{"formula": "V2Al4O9", "sg": "P-3c1, #165", "xc": "r2SCAN+rVV10", "cell volume per atom [Å³/atom]": 9.0}
{"formula": "Al2SbP", "sg": "I-42d", "xc": "r2SCAN meta-GGA", "κ_ph,a (300 K, r2SCAN BTE) [W/mK]": 32.11, "lattice thermal conductivity along the b axis at 300 K (BTE, r2SCAN) [W/mK]": 32.11, "lattice thermal conductivity κ_L in the c direction at 300 K from the phonon BTE with the r2SCAN functional [W/mK]": 29.73, "Λ_50 at 300 K (phonon BTE, r2SCAN) [nm]": 600.6, "κ_L (avg., isotopically pure, 300 K, r2SCAN-BTE) [W/mK]": 31.70, "four-phonon scattering rate of heat-carrying phonons normalized to their total rate at 300 K (Boltzmann equation, r2SCAN functional) [%]": 6.6}
{"formula": "MgAgAs-type SnAuSc", "xc": "rev-vdW-DF2", "theoretical density [g cm⁻³]": 8.87, "signed distance to the hull of all other phases (positive above) [meV/atom]": -100}
{"formula": "TiCaGeO5", "sg": "C2/c, #15", "xc": "TASK", "calculated energy difference ΔE_g between the smallest direct and fundamental band gaps in TASK [eV]": 0.04}
{"formula": "TaAcO4", "sg": "Cmc21, #36", "xc": "r2SCAN+rVV10", "bulk modulus [GPa]": 150}
{"formula": "MoNb8", "sg": "Fmmm, #69", "xc": "r2SCAN+rVV10", "formation enthalpy [eV atom⁻¹]": -0.03}
{"formula": "NaHgIn4", "sg": "Cmmm", "case": "(131) surface", "xc": "r2SCAN meta-GGA", "E_vac − E_F [eV]": 3.71}
{"formula": "MgZn3O4", "sg": "Pm-3m", "xc": "DD-r2SCANH with spin-orbit coupling", "excess of the smallest direct bandgap over the fundamental bandgap at the DD-r2SCANH level [eV]": 1.28}